Calculated properties

orthorhombic LaRhGa₄ (Pmma, no. 51) (spin-orbit: if heavy) was studied in isotropic Eliashberg theory in r²SCAN, where its superconducting temperature by isotropic Eliashberg theory equals 0.3 K.